Calculated properties

With ωB97M-V/C-PCM//B3LYP-D4, we obtain for acid hydrolysis of the Si–O bond in the SiO2 cluster model Si(OSiH3)F2-OSiH3 by aqueous H3O⁺ (1 M etchant, 4 more waters treated explicitly, associative channel) (remark: this method missed its lab check; probably too high, as the hydronium must stay beside the bond) a G_rel of the product complex (25 °C, reference: infinitely separated reactants) of 52.9 kJ/mol.
With PBE0-D3(BJ)/SMD//B3LYP-D4, we obtain for the wet-etch step in which aqueous F⁻ together with NH4⁺ breaks the Si-Ge bond of SiH(OH)2-GeH3 (cluster model for SiGe) (reactants plus 3 explicit H2O, preformed etchant complex conc. 1 M, associative mechanism) (remark: this method missed its lab check) a G_rel of the product complex (25 °C, reference: infinitely separated reactants) of -67.7 kJ/mol.
Calculations on Si–O bond cleavage in Si(OH)2F-OSiH3 (a cluster model of SiO2) by HF in aqueous solution (1 M etchant, 2 more waters treated explicitly, associative channel) with r2SCAN-D4/SMD//B3LYP-D4 (remark: this method missed its lab check) yield a G_rel of the product complex (25 °C, reference: infinitely separated reactants) of 6.1 kJ/mol.
Calculations on the aqueous cleavage of the Ge-Ge bond of Ge(GeH3)(OH)2-GeH3 (a cluster model of germanium) by OH⁻ (no further explicit waters, etchant at 1 mol/L, associative path) with LC-ωPBE-D3(BJ)/SMD//B3LYP-D4 (remark: this method missed its lab check; with so few waters the separated reactants lie too high, so the etchant seems too reactive) yield a G_rel of the product complex (25 °C, reference: infinitely separated reactants) of -26.9 kJ/mol.
With ωB97M-V/SMD//B3LYP-D4, we obtain for the aqueous reaction between the F⁻ anion and SiF3-CH2Si(OH)3 (a cluster analogue of SiC or SiCO) that breaks the Si–C linkage (1 M etchant, 3 more waters treated explicitly, associative channel) (remark: this method missed its lab check) a G_rel of the product complex (25 °C, reference: infinitely separated reactants) of -110.1 kJ/mol.
With LC-ωPBE-D3(BJ)/SMD//B3LYP-D4, we obtain for Si–Si bond rupture in aqueous medium with F⁻ as the etching species (silicon represented by the cluster Si(SiH3)(OH)2–SiH3) (no extra explicit H2O, [etchant] = 1 M, associative mechanism) (remark: this method missed its lab check; with so few waters the separated reactants lie too high, so the etchant seems too reactive) a G_rel of the product complex (25 °C, reference: infinitely separated reactants) of -122.6 kJ/mol.
Calculations on the aqueous cleavage of the Al-N bond of Al(NH2)2(NH3)-NHAl(NH2)2(NH3) (a cluster model of AlN) by F⁻ (3 further explicit waters, etchant at 1 mol/L, a path on which the metal first binds the new group) with LC-ωPBE-D3(BJ)/SMD//B3LYP-D4 (remark: this method missed its lab check; includes the metal's uptake of water; the metal may hold too few waters; forms with a further bridge, which can be much lower, were left out) yield a G_rel of the product complex (25 °C, reference: infinitely separated reactants) of -122.2 kJ/mol.
Calculations on the wet-etch step in which HF2⁻(aq) breaks the Si-Si bond of Si(OH)3-Si(SiH3)2GeH3 (cluster model of SiGe) (1 M etchant, 3 more waters treated explicitly, associative channel) with PBE0-D3(BJ)/SMD//B3LYP-D4 (remark: this method missed its lab check) yield a G_rel of the product complex (25 °C, reference: infinitely separated reactants) of -77.0 kJ/mol.
Calculations on the wet-etch step in which aqueous F⁻ breaks the Si-O bond of the SiO2 cluster model Si(OSiH3)3-OH (1 M etchant, 3 more waters treated explicitly, associative channel) with ωB97M-V/C-PCM//B3LYP-D4 (remark: this method missed its lab check) yield a G_rel of the product complex (25 °C, reference: infinitely separated reactants) of 84.0 kJ/mol.
With r2SCAN-D4/SMD//B3LYP-D4, we obtain for the aqueous-phase reaction of SiH3-OH with F⁻ that breaks the Si–O bond (1 M etchant, 3 more waters treated explicitly, associative channel) (remark: this method missed its lab check) a G_rel of the product complex (25 °C, reference: infinitely separated reactants) of 76.8 kJ/mol.
Calculations on the aqueous cleavage of the Ge-Si bond of GeH(OH)2-SiH3 (a cluster model of SiGe) by F⁻ with NH4⁺ (3 further explicit waters, etchant at 1 mol/L, its parts already together, associative path) with PBE0-D3(BJ)/SMD//B3LYP-D4 (remark: this method missed its lab check) yield a G_rel of the product complex (25 °C, reference: infinitely separated reactants) of 29.7 kJ/mol.
With ωB97M-V/SMD//B3LYP-D4, we obtain for the aqueous cleavage of the In-O bond of In(OH)2(H2O)-OZn(OH)(H2O)2 (a cluster model of an oxide of In, Ga, Zn or Sn, such as IGZO or ITO) by oxalic acid (3 extra explicit H2O, [etchant] = 1 M, incoming ligand coordinates to the metal first) (remark: this method missed its lab check; a structure keeps a stray imaginary mode; includes the metal's uptake of water; the metal may hold too few waters; forms with a further bridge, which can be much lower, were left out) a G_rel of the product complex (25 °C, reference: infinitely separated reactants) of -104.3 kJ/mol.
With DLPNO-CCSD(T)/CBS//B3LYP-D4 plus ωB97M-V/SMD solvation, we obtain for aqueous-phase Si–P bond scission in Si(OH)3–PH2 by H2O (phosphorus-doped silicon cluster model) (3 additional explicit water molecules, pure water, associative mechanism) (remark: this method missed its lab check) a G_rel of the product complex (25 °C, reference: infinitely separated reactants) of -70.3 kJ/mol.
Calculations on the Ge-Ge bond-breaking attack of HF2⁻(aq) on the Ge(OH)2F-GeH3 cluster model of germanium (1 M etchant, 3 more waters treated explicitly, associative channel) with ωB97M-V/SMD//B3LYP-D4 (remark: this method missed its lab check) yield a G_rel of the product complex (25 °C, reference: infinitely separated reactants) of -8.4 kJ/mol.
With ωB97M-V/C-PCM//B3LYP-D4, we obtain for the aqueous oxidation of the Si-B bond of SiH2(OH)-BH3⁻ (a cluster model of boron-doped silicon) by H2SO5 (+3 explicit H2O, [preassociated etchant] = 1 M, stepwise oxidation) (remark: this method missed its lab check) a G_rel of the product complex (25 °C, reference: infinitely separated reactants) of -502.1 kJ/mol.
Calculations on the aqueous cleavage of the Si-Si bond of SiH2(SiH3)-SiH3 (a cluster model of silicon) by F⁻ (4 further explicit waters, etchant at 1 mol/L, associative path) with ωB97M-V/C-PCM//B3LYP-D4 (remark: this method missed its lab check) yield a G_rel of the product complex (25 °C, reference: infinitely separated reactants) of -34.4 kJ/mol.
Calculations on HF2⁻ attack on a GaF2(H2O)-OGa(OH)2(H2O) cluster representing Ga2O3 with Ga–O bond rupture in aqueous medium (3 extra explicit H2O, [etchant] = 1 M, incoming ligand coordinates to the metal first) with PBE0-D3(BJ)/SMD//B3LYP-D4 (remark: this method missed its lab check; includes the metal's uptake of water; the metal may hold too few waters; forms with a further bridge, which can be much lower, were left out) yield a G_rel of the product complex (25 °C, reference: infinitely separated reactants) of -24.7 kJ/mol.
Calculations on the aqueous cleavage of the Si-N bond of Si(OH)3-NH2 (a cluster model of silicon nitride) by HF2⁻ (no further explicit waters, etchant at 1 mol/L, associative path) with LC-ωPBE-D3(BJ)/SMD//B3LYP-D4 (remark: this method missed its lab check; with so few waters the separated reactants lie too high, so the etchant seems too reactive) yield a G_rel of the product complex (25 °C, reference: infinitely separated reactants) of -28.6 kJ/mol.
With PBE0-D3(BJ)/SMD//B3LYP-D4, we obtain for the aqueous cleavage of the Si-O bond of Si(OH)2F-OSiH3 (a cluster model of SiO2) by H3PO4 (no further explicit waters, etchant at 1 mol/L, associative path) (remark: this method missed its lab check) a G_rel of the product complex (25 °C, reference: infinitely separated reactants) of 27.5 kJ/mol.
Calculations on Ge–O bond cleavage in Ge(OH)3-OGe(OH)3 (a cluster model of GeO2) by H3PO4 in aqueous solution (1 M etchant, 3 more waters treated explicitly, associative channel) with r2SCAN-D4/SMD//B3LYP-D4 (remark: this method missed its lab check) yield a G_rel of the product complex (25 °C, reference: infinitely separated reactants) of -0.6 kJ/mol.
Calculations on NH2O⁻ attack on a SiH(OH)2-GeH3 cluster representing SiGe with Si–Ge bond rupture in aqueous medium (1 M etchant, 3 more waters treated explicitly, associative channel) with PBE0-D3(BJ)/SMD//B3LYP-D4 (remark: this method missed its lab check) yield a G_rel of the product complex (25 °C, reference: infinitely separated reactants) of -92.3 kJ/mol.
With PBE0-D3(BJ)/SMD//B3LYP-D4, we obtain for acid hydrolysis of the In–As bond in the InAs cluster model In(OH)2(H2O)-AsH2 by aqueous H3O⁺ (1 M etchant, +3 explicit H2O, hydrolytic cleavage) (remark: this method missed its lab check; includes the metal's uptake of water; the metal may hold too few waters) a G_rel of the product complex (25 °C, reference: infinitely separated reactants) of 22.1 kJ/mol.
Calculations on OH⁻ attack on a Si(OH)2F-OSiH3 cluster representing SiO2 with Si–O bond rupture in aqueous medium (1 M etchant, 6 more waters treated explicitly, associative channel) with LC-ωPBE-D3(BJ)/SMD//B3LYP-D4 (remark: this method missed its lab check) yield a G_rel of the product complex (25 °C, reference: infinitely separated reactants) of -19.4 kJ/mol.
Calculations on the splitting of Si(OH)2F-OH at its Si-O bond by H2F3⁻ dissolved in water (1 M etchant, 3 more waters treated explicitly, associative channel) with r2SCAN-D4/SMD//B3LYP-D4 (remark: this method missed its lab check) yield a G_rel of the product complex (25 °C, reference: infinitely separated reactants) of -24.4 kJ/mol.